With HSE06, we obtain for O26SbTa3Zr8 (space group P1, No. 1) a theoretical min. direct gap of 5.19 eV.